Computed values

[DFT (r2SCAN)] ScTiIr2 (Fm-3m, cubic): calculated band gap = 0.00 eV